With r²SCAN ΔSCF on HSE06 geometries, we obtain for a Ga atom (bonded to 4 N at 1.91 to 1.95 Å; 3.8 Å from the defect's centre; 1.0 Å into the GaN from the interface at the Ga face (0001) of GaN) at interstitial H (charge -1; 2.3 Å into the Al0.25Ga0.75N from the interface at the Ga face (0001) of GaN) in a stack of Al0.25Ga0.75N coherently grown on (0001)-oriented GaN (remark: atoms' shifts narrowly missed their lab check; one small model of the interface; the alloy is an ordered stand-in) a Ga 2p core-level shift relative to the mean binding energy inside defect-free GaN of -0.40 eV.
With LAK on r²SCAN geometries, we obtain for a Ga atom (bonded to 4 O at 1.79 to 1.89 Å) (the higher in coupling of 2 such) in amorphous Ga-Zn-O with Ga:Zn = 2:1 (pristine, quenched model 3) (remark: such values missed their lab check; a learned potential made the glass) a ⁷¹Ga quadrupolar coupling constant C_Q of -12.9 MHz.
With DD-r²SCAN, we obtain for the F interstitial next to a Si vacancy in 4H-SiC (h configuration on the Si sublattice, M(q = +1) = 0 μ_B, M(q = 0) = 1 μ_B) (remark: the same atoms are lower as another defect; the spin is unsure; such values missed their lab check) a lattice relaxation energy in charge state +1, starting from the relaxed structure of charge state 0 of 0.29 eV, a dimensionless Huang–Rhys coupling constant S for the defect relaxing in charge state +1 from its charge 0 geometry of 5.8, an effective phonon energy at charge +1, +1/0 configuration coordinate of 40 meV, a lattice relaxation energy in charge state 0, starting from the relaxed structure of charge state +1 of 0.39 eV, a dimensionless Huang–Rhys coupling constant S for the defect relaxing in charge state 0 from its charge +1 geometry of 7.8 and an effective phonon energy at charge 0, +1/0 configuration coordinate of 42 meV.
Calculations on an O vacancy with 2 N in place of 2 O beside it near the interface of amorphous Al2O3 on β-Ga2O3(-201) (1.1 Å from interface 1 on the β-Ga2O3 side) with DFT (r2SCAN) (remark: one site in one model; the same calculation in HSE06 missed its lab check) yield a (0/-2) trap energy level above the β-Ga2O3 valence band (ET − EV) of 2.32 eV.
Calculations on the ligand transfer F* + Hhfac → hfac* + HF, which hands hfac to a top Zr atom (originally bonded to 6 F) on ZrF4(100) in the β phase (surface unit cell of 1.54 nm²) with r²SCAN+rVV10 (remark: this method missed its lab check on barriers; a more strongly bound state lies off this path) yield a maximum energy climb along the path through desorption, from any state to a later one of 0.81 eV.
Calculations on the elementary step SiHCl3* → SiHCl2* + Cl* at the Si/Ti-terminated (0001) surface of Ti5Si3 with r²SCAN+rVV10//rev-vdW-DF2 (remark: the same calculation in rev-vdW-DF2 missed its lab check; the saddle has no imaginary mode on a rigid slab; run without spin, with rev-vdW-DF2's change with spin added; the program warned about an electronic state; the barrier may be too low, as DFT didn't follow the whole path; it probably has a faster way to split) yield a saddle-point energy with respect to the gaseous reactant of -2.57 eV.
With hybrid DFT (HSE06), we obtain for In_Al defect near the interface between amorphous Al2O3 and the amorphous InGa3Zn2O8 beneath it (4.8 Å into the amorphous Al2O3 from interface 2, at a site bonded to 5 O, Fermi level at the VBM of amorphous InGa3Zn2O8, against tetragonal In and fcc Al) (remark: one site in one model; a hybrid's energy for a metal is a doubtful reference; not checked against measurements) an E_f (q = 0) of 3.70 eV.
With r²SCAN+rVV10, we obtain for the reaction H2O → OH* + H* (dissociative adsorption) on bare monoclinic HfO2(-111) (1.31 nm² cell) (remark: charges from the smooth valence density) a total Bader charge of the incoming gas-phase atoms at the transition state of -0.02 e and a Bader net charge of the atoms supplied by the gas, with the products adsorbed of 0.00 e.